According to HSE, Mg₂Fe₃Ga (space group R3̄m, No. 166) has a formation energy from the elements of -0.01 eV/atom.

According to r²SCAN, Zr₄RhCu (space group Cmmm, No. 65) has a formation energy from the elements of -0.38 eV/atom.

At the r²SCAN level, NiCu6Zn (space group P4/mmm) shows a lattice parameter along the a axis of 5.085 Å, a lattice parameter c of 3.571 Å, a crystallographic density D_x of 9.087 g cm⁻³, an average distance from each atom to its closest neighbor of 2.517 Å, a minimum distance from Ni to its nearest neighbors of 2.514 Å and a longest Ni bond length in the first coordination shell of 2.543 Å.

According to r2SCANh, LaNa3Se3 (space group R-3) has a computed energy band gap of 3.73 eV.